Calculated properties

| Compound | Space group | System | Method | Remark | Result |
|---|---|---|---|---|---|
| Ti2Mn2Sn | Cmmm | - | r²SCAN | - | magnetic moment per atom 0.8 μB/atom |
| RbInAs2O7 | P-1 | - | r2SCAN shifted to the HSE06 gap | - | n at 589 nm along the indicatrix axis 48° from the crystallographic c axis 1.70; n(589 nm) at 26° from the a axis 1.70; n at 589 nm along the indicatrix axis 44° from the crystallographic c axis 1.71 |
| PrRh2B2C | I4/mmm | - | r²SCAN | - | 5d-projected local density of states at the Fermi level per eV per praseodymium atom 0.28; 4d-projected local density of states at the Fermi level per eV per rhodium atom 0.42; 2p-projected local density of states at the Fermi level per eV per boron atom 0.17; 2p-projected local density of states at the Fermi level per eV per carbon atom 0.30 |
| Cs2Ag2CdCl6 | R-3m | - | r2SCAN+rVV10 | - | average volume per atom 30 Å^3/atom |
| Cu2HgSnSe3S | Cm | 119Sn nuclear gamma resonance (NGR) spectrum | r²SCAN | - | Sn isomer shift δ (vs. CaSnO3 or SnO2) 1.87 mm/s; Mössbauer quadrupole splitting of tin 0.19 mm/s; EFG tensor eigenvalue Vzz for Sn -2.17 ×10²¹ V/m²; EFG asymmetry (Sn) 0.47 |
| Ba6N3Te | P21/m | - | r2SCAN+rVV10 | - | 5d-projected local density of states at the Fermi level per eV per barium atom 0.085; 2p-projected local density of states at the Fermi level per eV per nitrogen atom 0.048; 5s-projected local density of states at the Fermi level per eV per tellurium atom 0.001; 5p-projected local density of states at the Fermi level per eV per tellurium atom 0.006 |
| Li3Pb2PaS6 | C2/m | - | r²SCAN | - | theoretical smallest same-k valence-to-conduction gap with SOC 1.44 eV |
| KYSiS4 | P21 | - | r²SCAN | - | shear modulus μ 16.4 GPa; Young's modulus (Y) 41.1 GPa; Poisson's ratio ν 0.25; volumetric mass density 2.72 g cm⁻³; inverse volume compressibility 25.8 GPa; universal elastic anisotropy index 1.3 |
| Ca2Rh6B | Fm-3m | - | r²SCAN | - | plasma frequency ωp 4.98 eV; root-mean-square Fermi velocity 4.73 ×10⁵ m/s; interconnect figure of merit ρλ 9.67 ×10⁻¹⁶ Ω m² |
| Hf3Ni2Rh2As4 | Pm | - | r²SCAN | metallic, and in good metals electrons carry most of the heat | B/G 2.42; longitudinal wave velocity 4.75 km s⁻¹; transverse sound velocity 2.45 km s⁻¹; average sound velocity 2.75 km s⁻¹; θD 321 K; minimum lattice thermal conductivity 0.83 W/(m K) |
| CaGa | I4/mmm | - | r²SCAN | - | avg. Bader vol. (Ca) 15.3 Å^3; avg. Bader vol. (Ga) 32.7 Å^3 |
| Tl2MgNpS4 | P2/m | - | r2SCAN+rVV10 shifted to the HSE06 gap | - | theoretical offset of the absorption onset above the band gap 0.53 eV; direct optical absorption onset E_onset at 10 μm⁻¹ 2.99 eV; direct optical absorption coefficient α at λ = 589 nm 0.082 per μm; η_max of an ideal 0.5 μm thick solar cell (direct transitions only) 13.4 % |